r2SCAN+rVV10 run on amorphous SiO2 of low density, one Xe atom, at one cell's bottleneck, in a ring of 10 Si and 10 O atoms, centred 2.04 Å from the nearest atom of the undisturbed glass, closest contact Xe to O 2.93 Å (remark: not checked against measurements; the glass is a bond-switching model) finished: permeation barrier (highest point on the lowest-barrier path through the glass, relative to the free gas) = 1.60 eV, diffusion energy barrier ΔE_diff (top of the easiest pathway through the glass, with the lowest-energy site as zero) = 1.92 eV, ZPVE contribution to the permeation energy barrier = 0.01 eV